{"formula": "In4BAs2Sb3", "sg": "Cm, no. 8", "xc": "PBEsol", "density of states within about 0.4 eV of the Fermi level [states/eV per atom]": 0.108}
{"formula": "molybdenum mononitride", "sg": "P6_3/mmc, no. 194", "xc": "PBEsol", "density of states within about 0.4 eV of the Fermi level [states/eV per atom]": 0.404}
{"formula": "CuSn3O4", "sg": "Pmm2, no. 25", "xc": "PBE+D3(BJ)", "density of states within about 0.4 eV of the Fermi level [states/eV per atom]": 0.225}
{"formula": "Nb2Mo2SSe7", "sg": "P3m1, no. 156", "case": "Sb_Nb (next to 3 S and 3 Se), 16.7% Sb doping", "xc": "GFN1-xTB (tight binding)", "remark": "doubtful: it relaxed to a cell whose proportions differ from the given one's by over 8%", "density of states within about 0.4 eV of the Fermi level [states/eV per atom]": 0.451}
{"formula": "PtNi3Si4", "sg": "Amm2, no. 38", "case": "V_Si^{0} (6-fold site), cell size N_atoms = 32", "xc": "r2SCAN", "density of states within about 0.4 eV of the Fermi level [states/eV per atom]": 0.195}
{"formula": "AgAl4", "sg": "P-6m2, no. 187", "case": "Pb_Ag, 25% Pb doping", "xc": "r2SCAN", "remark": "doubtful", "density of states within about 0.4 eV of the Fermi level [states/eV per atom]": 0.358}
{"formula": "Co5Pd", "sg": "Cm, no. 8", "case": "V_Co^{0} (site 4 of 5), cell size N_atoms = 36", "xc": "PBEsol", "density of states within about 0.4 eV of the Fermi level [states/eV per atom]": 0.977, "spin polarisation near the Fermi level [%]": -63.63, "net spin moment of the cell [μB]": 51.28, "largest spin moment on one atom [μB]": 1.825}
{"formula": "Ti3MoCN", "sg": "C2, no. 5", "xc": "PBE+rVV10L", "density of states within about 0.4 eV of the Fermi level [states/eV per atom]": 0.548}
{"formula": "Ti4Mo2AlSn", "sg": "R-3m, no. 166", "case": "Sn_Mo^{0}, cell size N_atoms = 32", "xc": "WC", "density of states within about 0.4 eV of the Fermi level [states/eV per atom]": 0.673}
{"formula": "Pd8In2Se", "sg": "P4/mmm", "case": "Sn substituting for In, 25% Sn", "xc": "PBE", "density of states within about 0.4 eV of the Fermi level [states/eV per atom]": 0.348}
{"formula": "NbWSe4", "sg": "P-6m2, no. 187", "xc": "rev-vdW-DF2", "density of states within about 0.4 eV of the Fermi level [states/eV per atom]": 0.409}
{"formula": "Al4AsPS3", "sg": "P-6m2, no. 187", "xc": "PBE", "density of states within about 0.4 eV of the Fermi level [states/eV per atom]": 0.159, "shear modulus (Hill average) [GPa]": 14.67, "Young's modulus (Hill average) [GPa]": 41.33, "elastic constant C11 [GPa]": 150.6, "elastic constant C12 [GPa]": 72.27, "elastic constant C13 [GPa]": 39.33}
{"formula": "tantalum digermanide", "sg": "P3_212, no. 153", "xc": "vdW-DF-cx", "density of states within about 0.4 eV of the Fermi level [states/eV per atom]": 0.321}
{"formula": "AgAl3", "sg": "Cmmm, no. 65", "case": "V_Al^{0} (next to 2 Ag and 10 Al), cell size N_atoms = 32", "xc": "SCAN", "density of states within about 0.4 eV of the Fermi level [states/eV per atom]": 0.352}
{"formula": "Pt2CuAl2", "sg": "P3m1, no. 156", "case": "Li_Pt (next to 5 Al, 3 Cu and 3 Pt), site fraction 1/12", "xc": "PBEsol", "density of states within about 0.4 eV of the Fermi level [states/eV per atom]": 0.398}
{"formula": "TiTaMoSi6", "sg": "P2, no. 3", "xc": "PBE", "density of states within about 0.4 eV of the Fermi level [states/eV per atom]": 0.322}